[PBEsol] Ta2NbN3 (R32), +0.8% biaxial strain in the (10-10) plane: mean atomic volume = 11 Å³ per atom